Simulation summary

compound & case & method & remark & result \\
\hline
a-HfO2 (6.7 OH/nm²) & reaction MoCp2H2 → MoH(C5H5)2* + H* (MoCp2H2 = bis(cyclopentadienyl)dihydridomolybdenum), 1.19 nm² cell, gas at 10 Pa & transition-state theory on ωB97M-V//r²SCAN+rVV10 & r2SCAN+rVV10 missed its lab check on sticking probabilities; from a constrained structure, not a true saddle; one patch of a glass that a learned potential made; the product can fall back, so it assumes a further step that takes 1 s; with estimated vibrations & log10 of the site-normalized net reaction rate in s⁻¹ at 150 °C, with competing channels neglected -19.6; log10 of the site-normalized net reaction rate in s⁻¹ at 250 °C, with competing channels neglected -16.1; log10 of the site-normalized net reaction rate in s⁻¹ at 350 °C, with competing channels neglected -15.4; log10 of the site-normalized net reaction rate in s⁻¹ at 450 °C, with competing channels neglected -15.2 \\
pristine (100) surface of TiN & reaction [C6H6N]* + ZnEt2 → Et* + [C6H6N]ZnEt (ZnEt2 = diethylzinc) at a full inhibitor layer of aniline (bound by aniline → C6H6N* + ½ H2; 4.5 per nm²), 1.78 nm² cell, gas at 10 Pa & transition-state theory on optB88-vdW//r²SCAN+rVV10 & not checked against measurements; from a constrained structure, not a true saddle; with estimated vibrations & log10 of the site-normalized net reaction rate in s⁻¹ at 150 °C, with competing channels neglected -19.8; log10 of the site-normalized net reaction rate in s⁻¹ at 250 °C, with competing channels neglected -15.9; log10 of the site-normalized net reaction rate in s⁻¹ at 350 °C, with competing channels neglected -13.3 \\
a-SiO2 (4.1 OH/nm²) & reaction [C7H5O2]* + MoCl5 → Cl* + [C7H5O2]MoCl4 at a full inhibitor layer of benzoic acid (bound by PhCOOH + OH* → C7H5O2* + H2O; 3.4 per nm²), 1.45 nm² cell, gas at 10 Pa & transition-state theory on rev-vdW-DF2//r²SCAN+rVV10 & not checked against measurements; one patch of a glass that a learned potential made; the slab has a lower form; with estimated vibrations & log10 of the site-normalized net reaction rate in s⁻¹ at 250 °C, with competing channels neglected -16.2; log10 of the site-normalized net reaction rate in s⁻¹ at 400 °C, with competing channels neglected -12.8; log10 of the site-normalized net reaction rate in s⁻¹ at 550 °C, with competing channels neglected -10.5 \\
pristine Cu(100) & reaction [C6H5N]H* + Hf(NMe2)4 → [C6H5N]Hf(NMe2)3* + HNMe2 (Hf(NMe2)4 = tetrakis(dimethylamido)hafnium) at a full inhibitor layer of aniline (bound by aniline → C6H6N* + ½ H2; 3.9 per nm²), less one molecule per cell,, 1.01 nm² cell, gas at 10 Pa & transition-state theory on rev-vdW-DF2//r²SCAN+rVV10 & not checked against measurements; with estimated vibrations & log10 of the site-normalized net reaction rate in s⁻¹ at 150 °C, with competing channels neglected -10.9; log10 of the site-normalized net reaction rate in s⁻¹ at 250 °C, with competing channels neglected -9.9; log10 of the site-normalized net reaction rate in s⁻¹ at 350 °C, with competing channels neglected -9.1 \\
Ru(0001) with a (2×2) overlayer of 0.25 ML O in hcp hollow sites & reaction MoO2Cl2 → MoO2Cl* + Cl* at a full inhibitor layer of (dimethylamino)trimethylsilane (bound by SiMe3(NMe2) → SiC3H9* + C2H6N*; 1.1 per nm²), less one molecule per cell,, 1.76 nm² cell, gas at 10 Pa & transition-state theory on rev-vdW-DF2//r²SCAN+rVV10 & not checked against measurements; an upper limit; with estimated vibrations & log10 of the site-normalized net reaction rate in s⁻¹ at 250 °C, with competing channels neglected 4.2; log10 of the site-normalized net reaction rate in s⁻¹ at 400 °C, with competing channels neglected 4.2; log10 of the site-normalized net reaction rate in s⁻¹ at 550 °C, with competing channels neglected 3.8 \\
pristine W(110) & reaction Ru(EtCp)2 → Ru(EtCp)* + EtCp* (Ru(EtCp)2 = bis(ethylcyclopentadienyl)ruthenium) at a full inhibitor layer of butanethiol (bound by BuSH → C4H9S* + ½ H2; 6.1 per nm²), 1.48 nm² cell, gas at 10 Pa & transition-state theory on rev-vdW-DF2//r²SCAN+rVV10 & not checked against measurements; from a constrained structure, not a true saddle; the final products' energy is unknown; the inhibitors move aside, over an unknown barrier; with estimated vibrations & log10 of the site-normalized net reaction rate in s⁻¹ at 150 °C, with competing channels neglected -122.9; log10 of the site-normalized net reaction rate in s⁻¹ at 250 °C, with competing channels neglected -99.8; log10 of the site-normalized net reaction rate in s⁻¹ at 350 °C, with competing channels neglected -84.0 \\